compound, space group, theory, atomic volume [Å³/atom]
HgAl₂Ga₂Sb₄Te, #6, SevenNet-l3i5 (machine-learned potential), 31.2
LuWN3, C2/c, PBEsol, 14.5
Mg₅S₃TeSe, #44, PET-OMat-S (machine-learned potential), 20.2
Sc6Zn4CdSi, Cmmm, r2SCAN+D3(BJ), 18.4